DFT results

formula	space group	system	functional	remark	result
bare Ru(0001) versus amorphous SiO2 with 4.1 F per nm²	-	initial uptake of tricarbonyl(trimethylenemethane)ruthenium after the inhibitor aniline (100 Pa; a full layer wherever it stays), precursor at 10 Pa	transition-state theory on rev-vdW-DF2//r2SCAN+rVV10 (no better than guessing on published processes)	this method missed its lab check on sticking probabilities; first steps on ideal surfaces, not a film's selectivity; one patch of a glass that a learned potential made; the slab has a lower form; this approach missed its lab check on selectivity; uptake on Ru(0001) may be too high; uptake on fluorinated SiO2 may be too low	log10 of the uptake rate on Ru(0001) over that on fluorinated SiO2 (150 °C) 22.4; log10 of the uptake rate on Ru(0001) over that on fluorinated SiO2 (250 °C) 18.8; log10 of the uptake rate on Ru(0001) over that on fluorinated SiO2 (350 °C) 16.3
gas-phase reaction AlFCl2 → AlCl2 + F	-	-	a collision-limit estimate on PBE0-D3(BJ)	not checked against measurements	upper limit of log10 k∞ (k∞ in s⁻¹) at 200 °C -50.5; upper limit of log10 k∞ (k∞ in s⁻¹) at 300 °C -38.7; upper limit of log10 k∞ (k∞ in s⁻¹) at 400 °C -30.4
gas-phase dissociation ZnEt(OMe)⁺ → ZnEt⁺ + OCH3	-	-	ωB97M-V//ωB97X-D3(BJ)	not checked against measurements	0 K dissociation energy 1.63 eV
amorphous InGaZnO4	-	O atom (bonded to 1 In, 1 Ga and 2 Zn; 2.63 Å from the defect) at an O vacancy holding one H (charge -1; as H on metal; the missing O was bonded to 3 In and 1 Zn; nearest metals Zn at 1.5 Å, Zn at 1.7 Å, Zn at 1.8 Å, Zn at 2.4 Å and Zn at 3.2 Å)	LAK on r2SCAN geometries	such values missed their lab check; a learned potential made the glass; metals trap two of the electrons, and in HSE06 such forms are almost never as stable as charge +1; includes a lasting rearrangement of the glass	¹⁷O quadrupole coupling C_Q (eQV_zz/h) -3.64 MHz
A-type La2O3	-	Ge at the La position, charge -1, atom: O with 3 La at 2.30 to 2.34 Å, 3.2 Å from the defect	r2SCAN ΔSCF	such values missed their lab check	O 1s BE shift referenced to the same crystallographic site in the pristine host -0.56 eV; ΔEB(O 1s) relative to the perfect-crystal O site average -0.43 eV; initial-state term of ΔEB(O 1s) (defective minus perfect crystal, same site) -0.45 eV; core-hole screening component of the oxygen 1s XPS chemical shift vs. the same crystallographic site in the defect-free crystal -0.11 eV
cyclo[C(CC)CCCHCHCH] adsorbed on Ru(10-15)	-	-	rev-vdW-DF2	this method missed its lab check	ΔE_form (ref. CH4(g) and H2(g)) 7.70 eV
low-quartz SiO2 (0001) surface covered with geminal silanols at 9.7 OH groups per nm²	-	etch step (*O)2SiCl2 + HF(g) → (*O)SiCl2F + *OH (HF breaking the Si-O back bond), periodic slab with a lateral area of 1.44 nm²	transition-state theory on RPBE//r2SCAN+rVV10	r2SCAN+rVV10 missed its lab check on barriers	log10 of the reaction rate per free site in s⁻¹ from the gas phase at 1 Torr and 25 °C -23.0; log10 of the reaction rate per free site in s⁻¹ from the gas phase at 1 Torr and 250 °C -12.1; log10 of the reaction rate per free site in s⁻¹ from the gas phase at 1 Torr and 600 °C -6.3
ZnO	-	Mg at the Zn position next to Sn at the Zn position, charge +2, atom: Mg with 4 O at 1.93 to 2.03 Å, part of the defect	r2SCAN ΔSCF	such values missed their lab check, which had only other elements; the frozen core may make Mg's shifts 10 to 20% too large	Mg 2p XPS chemical shift vs. Mg on the Zn site (q = 0) 1.03 eV; initial-state term of ΔEB(Mg 2p) (reference: Mg on the Zn site, defect charge 0) 1.02 eV; final-state relaxation contribution to the Mg 2p BE shift (reference: Mg on the Zn sublattice at charge 0) 0.01 eV
P on Sn's site in free-standing monolayer 1T-SnS2	-	-	dielectric-dependent range-separated hybrid r2SCAN	the defect holds the carrier little better than the perfect sheet does; such values missed their lab check	double donor level (2+/+) above Ev 0.15 eV; double donor level (2+/+) below Ec 3.44 eV; (+2/+1) charge transition level relative to the vacuum level -7.88 eV
loss of I⁻ from gaseous SiBrI⁻ to give SiBr	-	-	ωB97M-V//ωB97X-D3(BJ)	not checked against measurements	0 K dissociation energy 1.49 eV
Ge(111), with one H on each top Ge atom	-	etch step (*Ge)3GeH + H2O(g) + H2O(g) → (*Ge)3Ge(OH) + H2(g) + H2O(g) (H2O replacing H, with a second H2O as the proton's relay), 1.25 nm² cell	HSE06-D3(BJ)//r2SCAN+rVV10 with a ωB97M-V cluster correction	not checked against measurements	coadsorption energy E_coads of both reactant molecules (negative = bound) -0.47 eV; ΔE_rxn with reactants and products at infinite separation 0.06 eV; E(adsorbed products) − E(separated reactants) -0.33 eV; E_des (both gaseous products together) 0.39 eV
Chevrel-phase YMo6S8	R-3	at the r2SCAN equilibrium geometry	r2SCAN + Boltzmann transport with a constant mean free path	not checked against measurements	transverse ordinary magnetoresistance Δρ/ρ0 (three-axis mean, B × mean free path = 100 T·nm) 1.2 %; transverse ordinary magnetoresistance Δρ/ρ0 (three-axis mean, B × mean free path = 1000 T·nm) 30 %; longitudinal orbital MR ratio [ρ(B) − ρ(0)]/ρ(0) at Bℓ = 100 T nm, three-axis mean 0.46 %; longitudinal orbital MR ratio [ρ(B) − ρ(0)]/ρ(0) at Bℓ = 1000 T nm, three-axis mean 15 %
gas-phase dissociative ionization e⁻ + SiMe2Br → SiMeBr⁺ + CH3 + 2 e⁻	-	-	B2GP-PLYP-D3(BJ)//ωB97X-D3(BJ)	not checked against measurements	reaction threshold energy from thermochemistry at 0 K 10.75 eV
BN	F-43m	vacancy of B next to a vacancy of N, charge +1, spin 1/2, about Cs symmetry, nucleus: N with 3 B at 1.47 to 1.50 Å, 2.74 Å from the atom with the most spin, mean of 2 alike	r2SCAN on HSE06 geometries	-	CQ(¹⁴N) -2.06 MHz; net unpaired spin inside the atomic Voronoi polyhedron 0.107 electrons
Ti replacing Ni at the coincidence interface of NiAl(110) with O-terminated α-quartz SiO2(0001)	-	one solute atom per 1.74 nm², with SiO2 strained 2.9% and 0.8% to fit a 15:8 surface-cell match at 30° rotation	RPBE	the same calculation in r2SCAN missed its lab check; an idealized interface, with no sites tried inside the SiO2; the partner has distorted; the conductor would break within itself first; the fracture surfaces are metastable; the bare oxygen-rich face may have a lower form	effect of solute on work of separation, per solute atom, Rice-Wang (positive = cohesion-enhancing, negative = embrittling), NiAl-side fracture surface carrying the solute 0.29 eV
gas-phase reaction BiH2(OtBu) → BiH2 + OtBu	-	-	PBE0-D3(BJ)	-	Bi-L bond length in the reactant (L = leaving ligand, bound through O) 2.066 angstrom; total Mayer-Wiberg bond order to the leaving ligand 0.77; relaxed force constant of the cleaved bond, before cleavage 258 N/m; Q_Bader(L), L = leaving ligand, reactant geometry -0.59 e; electronic dissociation energy to frozen fragments 244 kJ mol⁻¹
interstitial O at the coincidence interface of B20 CoSi(001) with Ti(0001)	-	1 solute per 1.15 nm², 6:15 surface unit cell match, twist angle 0°, Ti strain 3.4% and -0.5%	GGA-PBEsol	the same calculation in r2SCAN missed its lab check; an idealized interface, with no sites tried inside the Ti; the partner has distorted; the interface was relaxed in a higher electronic state; the conductor would break within itself first	ΔW_sep per solute atom (Rice-Wang), solute on the Ti fracture surface, negative for embrittlement -1.24 eV
non-crystalline In–Ga–Zn oxide with [In]:[Ga]:[Zn] = 2:1:2	-	Ga atom (bonded to 5 O; 2.77 Å from the defect) at interstitial H (charge -1; as a hydroxyl; nearest metals Zn at 2.4 Å, Ga at 2.5 Å, Ga at 2.6 Å, In at 2.8 Å and Ga at 2.8 Å)	LAK on r2SCAN geometries	such values missed their lab check; a learned potential made the glass; the structure isn't a minimum in HSE06; it may ionize in a larger cell; metals trap two of the electrons, and in HSE06 such forms are almost never as stable as charge +1; includes a lasting rearrangement of the glass	⁷¹Ga quadrupole coupling constant (C_Q) 7.8 MHz
hexagonal TaN	P-6m2	vacancy-mediated Ni diffusion, substitutional on the N site, paired with V_N	PBEsol on r2SCAN geometries	not checked against measurements; may not be converged with the cell's size	Eb(solute–vacancy), with Eb > 0 for attraction 1.01 eV
Cu2O(100) surface bearing 5.6 bridging OH groups per nm², representing the native oxide of copper	-	reaction [C2H5O]* + MoCl5 → Cl* + [C2H5O]MoCl4 at a full inhibitor layer of ethanol (bound by EtOH + OH* → C2H5O* + H2O; 5.6 per nm²), less one molecule per cell,, lateral cell area: 1.43 nm²	rev-vdW-DF2//r2SCAN+rVV10	not checked against measurements; from a constrained structure, not a true saddle	transition-state energy referenced to the reactants at infinite separation -0.51 eV; ETS − EIS, with the adsorbed state as initial state (IS) 0.59 eV
clean W(110) vs. amorphous SiO2 with 4.1 OH/nm²	-	initial uptake of MoOCl4 after the inhibitor butanal (100 Pa; a layer with a one-molecule gap in each cell wherever it stays), gas-phase precursor at a pressure of 10 Pa	transition-state theory on optB88-vdW//r2SCAN+rVV10 (no better than guessing on published processes)	r2SCAN+rVV10 missed its lab check on sticking probabilities; first steps on ideal surfaces, not a film's selectivity; one patch of a glass that a learned potential made; the slab has a lower form; this approach missed its lab check on selectivity; uptake on W(110) may be too high	log10 of the uptake rate ratio of W(110) to SiO2 at 250 °C 1.1; log10 of the uptake rate ratio of W(110) to SiO2 at 400 °C 1.9; log10 of the uptake rate ratio of W(110) to SiO2 at 550 °C 2.4
the second intermediate in the aqueous cleavage of the Si-Ge bond of SiH2(OH)-Ge(SiH3)3 (a cluster model of SiGe) by HF	-	3 further explicit waters, etchant at 1 mol/L, associative path; at this point: with the bond broken and a new group on the center	B3LYP-D4/C-PCM	-	length of the Si–Ge bond to the leaving group 4.102 angstrom; new Si–F bond length 1.635 angstrom; entering group–reaction centre–leaving group bond angle 91 degrees
non-crystalline In–Ga–Zn oxide with [In]:[Ga]:[Zn] = 3:2:1	-	O atom (bonded to 4 In; 3.47 Å from the defect) at interstitial H (charge -1; as H on metal; nearest metals In at 1.9 Å, In at 1.9 Å, Zn at 2.7 Å, In at 3.2 Å and In at 3.3 Å)	r²SCAN	not checked against measurements; a learned potential made the glass; usually not the lowest form at this charge; without the cell's charged background, about 0.2 eV higher per unit of positive charge; with the core hole its sign may differ	O 1s XPS binding energy shift (initial-state approximation) referenced to the mean of all O sites in the defect-free film -0.33 eV; initial-state O 1s core-level binding energy shift relative to the same atom in the defect-free structure -0.03 eV
orthorhombic HfSi	Pnma	Si excess of 0.2 at.%	r2SCAN + transition-state theory with r2SCAN vibrations	this method missed its lab check on diffusion in compounds; a lower path may exist	Arrhenius activation energy of the a-axis net-transport diffusion coefficient (not the tracer one) of Hf at 300 °C 4.19 eV; log₁₀(Da / cm² s⁻¹) for net Hf transport at 100 °C (non-tracer) -60.7; log₁₀(Da / cm² s⁻¹) for net Hf transport at 300 °C (non-tracer) -41.0; log₁₀(Da / cm² s⁻¹) for net Hf transport at 400 °C (non-tracer) -35.5; pre-exponential term D0 of Hf diffusion along [100] (net transport, not tracer) 8e-05 cm²/s; ΔV* for Hf diffusion ∥ a (net transport, not tracer) 1.29 atomic volumes
H interstitial in amorphous In-Ga-Zn-O (In:Ga:Zn = 3:1:1)	-	-1 charge state, OH with O bonded to Zn (1.97 Å) and In×2 (2.17/2.60 Å), d(H···O) = 1.89 Å to the next O	r²SCAN	a learned potential made the glass; this method's wavenumbers just missed their lab check	harmonic O–H stretch wavenumber 3528 cm⁻¹; interatomic distance of the O–H bond 0.975 angstrom; QB(H) 0.60 e
RuAl(110) + 16.0 Cl/nm² (adsorbed on the bare surface)	-	reaction HCl(g) → Cl(surface) + 1/2 H2(g), lateral cell area of 1.00 nm²	rev-vdW-DF2//r2SCAN+rVV10	r2SCAN+rVV10 missed its lab check; a rebuilt layer, which a real surface needn't reach; r2SCAN+rVV10's magnetism here may be an artefact	ΔEr averaged over coverage from 0 to this value -0.87 eV
a-Si3N4 with 4.3 NH2/nm² and 4.3 NH/nm²	-	reaction N-H* + MoCl5 → N-MoCl4* + HCl at a full inhibitor layer of benzoic acid (bound by PhCOOH + NH2* → C7H5O2* + NH3; 4.3 per nm²), lateral cell area: 1.16 nm²	HSE06-D3(BJ)//r2SCAN+rVV10	not checked against measurements; a higher saddle may lie on the way; an unconfirmed saddle; its edge-sharing tetrahedra may be unusually reactive; its electronic state is in doubt; one patch of a glass that a learned potential made; the slab has a lower form	ETS − EIS, with the adsorbed state as initial state (IS) 2.13 eV
amorphous In-Ga-Zn oxide (In:Ga:Zn = 3:1:2)	-	O atom (bonded to 1 In, 1 Ga and 2 Zn; 3.01 Å from the defect) at an O vacancy holding two H (charge 0; as two H on metals; the missing O was bonded to 2 In and 1 Ga; nearest metals Ga at 1.8 Å, In at 2.1 Å, In at 2.4 Å, Ga at 3.4 Å and Zn at 3.5 Å)	HSE06 on r2SCAN geometries	such values missed their lab check; a learned potential made the glass	¹⁷O quadrupole coupling C_Q (eQV_zz/h) -2.26 MHz
anatase TiO2 with 1 Ga for Ti and 1 Cl for O in 8 formula units	-	lowest arrangement found, stress-free, space group P1	r2SCAN+rVV10	not checked against measurements	mean Ga–X distance (X = bonded atom) 1.913 angstrom; minimum bond length around Ga 1.875 angstrom; ECoN(Ga) 4.2; maximum deviation of gallium from its ideal crystallographic position 0.63 angstrom; mean Ti–X distance (X = bonded atom) 1.908 angstrom; minimum bond length around Ti 1.797 angstrom
surface reaction SiCl3* → SiCl2* + Cl* on the Si-terminated PtSi(011) surface (axes b < a < c)	-	-	RPBE//rev-vdW-DF2	-	activation energy (Ea) relative to the adsorbed reactant state 0.70 eV
non-crystalline In–Ga–Zn oxide with [In]:[Ga]:[Zn] = 2:2:1	-	O atom (bonded to 2 In and 1 Ga at 1.95 to 2.27 Å), no defects, quench #7	LAK on r2SCAN geometries	such values missed their lab check; a learned potential made the glass	¹⁷O quadrupole coupling C_Q (eQV_zz/h) 3.16 MHz
porous carbon-doped oxide (SiCOH) with a methyl-to-silicon ratio of 2:3 (Si27C18O45H54 supercell)	-	reaction Si-O + HF → Si-F + H-O of one molecule with one Si-O bond, lowest identified by screening such bonds	PBE0-D3(BJ) on r2SCAN+rVV10 geometries	the same calculation in r2SCAN+rVV10 missed its lab check on reaction energies; the glass is a bond-switching model	reaction energy ΔE referenced to the isolated molecule and the bare glass, negative if favorable -0.64 eV